Ca2SnTe3 (Immm)
functional: DFT-PBEsol
electron effective mass m*: 0.12 m_0

trigonal Te<sub>4</sub>As<sub>3</sub>PI<sub>4</sub> (P3m1)
functional: SCAN+rVV10
remark: doubtful
electron effective mass m*: 0.63 m_0

BaMoO4 (Cmcm)
functional: DFT (LDA)
electron effective mass m*: 1.30 m_0

trigonal CaSn<sub>2</sub>Se<sub>3</sub> (P-3m1)
functional: DFT (LDA)
remark: doubtful: the gap is so narrow that the bands may be inverted
electron effective mass m*: 0.13 m_0

trigonal GeBiTe<sub>3</sub> (P-31m)
functional: SCAN+rVV10
remark: doubtful
electron effective mass m*: 0.08 m_0

cubic Ca<sub>3</sub>GeO<sub>5</sub> (P-43m)
functional: DFT-r2SCAN
electron effective mass m*: 0.43 m_0

orthorhombic Na<sub>4</sub>Br<sub>3</sub>Cl (Amm2)
functional: DFT-PBEsol
electron effective mass m*: 0.43 m_0

rhombohedral LaIn<sub>4</sub>AgS<sub>8</sub> (R3m)
functional: DFT-r2SCAN
electron effective mass m*: 0.14 m_0